Q: What does r2SCAN+U+rVV10 give for the (01-1) surface of In2Cr3F8 (P-1) (ending in In (out of InF) over F, F, Cr, InF, F, Cr, F, F (out of InF) and Cr)?
A: The shift of the outer In atoms toward the vacuum, relative to the slab midplane is -3.34 Å.

Q: What does r²SCAN give for the (103) surface of Nb3Au2 (I4/mmm) (ending in half a plane of Nb over Nb and Au)?
A: The shift of the outer Nb atoms toward the vacuum, relative to the slab midplane is -0.26 Å.

Task: estimate the r²SCAN result for the hexagonal NiMnGe (0001) surface (terminated by a half-occupied layer of Mn, with NiGe beneath).
Answer: shift of the outer Mn atoms toward the vacuum, relative to the slab midplane -0.16 Å

Task: estimate the r2SCAN+rVV10 result for a (001)-oriented surface of GeS₂ (germanium disulfide) (P4₂/nmc, No. 137) (S-terminated, with Ge beneath).
Answer: shift of the outer S atoms toward the vacuum, relative to the slab midplane 0.00 Å

Task: estimate the r²SCAN result for the Ta₃BiO₉ (001) surface (P2₁/m, No. 11) (terminated by 2 O, with Bi beneath).
Answer: shift of the outer O atoms toward the vacuum, relative to the slab midplane 0.13 Å

Q: What does r²SCAN give for a (0001)-oriented surface of Hf₂S (dihafnium sulfide) (P3̄m1, No. 164) (terminated by a half-occupied layer of S, with Hf beneath)?
A: The shift of the outer S atoms toward the vacuum, relative to the slab midplane is -0.07 Å.

Q: What does r²SCAN give for a (001)-oriented surface of Li₂TiF₆ (lithium hexafluorotitanate) (P4₂/mnm, No. 136) (LiF₂-terminated, with TiF₂ beneath)?
A: The shift of the outer F atoms toward the vacuum, relative to the slab midplane is -0.03 Å and the shift of the outer Li atoms toward the vacuum, relative to the slab midplane is -0.20 Å.

Q: What does r²SCAN give for a (100)-oriented surface of KZnPO₄ (potassium zinc phosphate) (Pna2₁, No. 33) (terminated by a half-occupied layer of K, with O, Zn, PO, 2 O, 2 O, PO, Zn, O, 2 K and O beneath)?
A: The shift of the outer K atoms toward the vacuum, relative to the slab midplane is -0.25 Å.

Q: What does r2SCAN+rVV10 give for the TiPr₃Sb₅ (101̄1) surface (P6₃/mcm, No. 193) (terminated by a half-occupied layer of PrSb, with Sb beneath)?
A: The shift of the outer Sb atoms toward the vacuum, relative to the slab midplane is 0.03 Å and the shift of the outer Pr atoms toward the vacuum, relative to the slab midplane is -0.31 Å.

Q: What does r²SCAN give for the Ba₂P₂TeO₉ (001) surface (P1̄, No. 2) (O-terminated, with Ba beneath)?
A: The shift of the outer O atoms toward the vacuum, relative to the slab midplane is -0.15 Å.

Q: What does r2SCAN+U give for the V₆Fe₄Ca₃O₂₄ (001) surface (P1̄, No. 2) (FeO₂-terminated, with V beneath)?
A: The shift of the outer Fe atoms toward the vacuum, relative to the slab midplane is -0.40 Å.

Task: estimate the r2SCAN+U result for the (100) surface of RbMnCl3 (Pm-3m) (ending in half a plane of RbCl over MnCl2).
Answer: shift of the outer Rb atoms toward the vacuum, relative to the slab midplane -0.32 Å and shift of the outer Cl atoms toward the vacuum, relative to the slab midplane 0.02 Å

Task: estimate the r²SCAN result for the Ga₁₀PdBa₂ (100) surface (I4/mmm, No. 139) (Ga10PdBa2-terminated, with Ga10PdBa2 beneath).
Answer: shift of the outer Pd atoms toward the vacuum, relative to the slab midplane -0.17 Å and shift of the outer Ba atoms toward the vacuum, relative to the slab midplane 0.13 Å

Q: What does r²SCAN give for the Pd₄La₃ (101̄1) surface (R3̄, No. 148) (terminated by a half-occupied layer of Pd, with Pd and La beneath)?
A: The shift of the outer Pd atoms toward the vacuum, relative to the slab midplane is -1.23 Å.

Q: What does r²SCAN give for the SnInMg₂Ba (100) surface (P4/nmm, No. 129) (SnInMg2Ba-terminated, with SnInMg2Ba beneath)?
A: The shift of the outer Ba atoms toward the vacuum, relative to the slab midplane is -0.08 Å, the shift of the outer In atoms toward the vacuum, relative to the slab midplane is -0.10 Å and the shift of the outer Sn atoms toward the vacuum, relative to the slab midplane is 0.11 Å.

Task: estimate the r²SCAN result for the ZrAg₂F₆ (110) surface (P4₂/mnm, No. 136) (F-terminated, with 2 F beneath).
Answer: shift of the outer F atoms toward the vacuum, relative to the slab midplane 0.00 Å